{"compound": "Cd2SnSe2Te", "space_group": "Imm2, no. 44", "method": "r2SCAN+rVV10", "remark": "doubtful: it includes the strain energy of another functional's geometry", "energy of formation [eV/atom]": -0.5}